Calculated properties

With RPBE ΔSCF on r²SCAN+rVV10 geometries, we obtain for a surface Ti atom (bonded to 5 N and H, and to C of the adsorbate; 0.1 Å below the adsorbate-free surface's top heavy atom) beside intact adsorbed (benzene)(1,3-cyclohexadiene)ruthenium on bare TiN(100) (coverage 0.86 per nm²) (remark: its lab check passed, but had no case like this; partly dissociated, with a bond stretched by over 18%; its calibration, in a metal, may not carry over) a Ti 2p3/2 core-level binding energy relative to EF (calibrated against one experimental peak) of 454.92 eV.
Calculations on a surface Ti atom (bonded to H and 8 Si, and to C and Al of the adsorbate; 0.1 Å above the adsorbate-free surface's top heavy atom) beside intact adsorbed AlEt3 on pristine C54 TiSi2(001) (surface coverage 0.64 nm⁻²) with PBEsol ΔSCF on r²SCAN+rVV10 geometries (remark: its lab check passed, but had no case like this; the thin slab distorts; the surface is metastable, as it has a lower form; its calibration, in a metal, may not carry over) yield a Ti 2p3/2 core-level binding energy relative to EF (calibrated against one experimental peak) of 454.02 eV.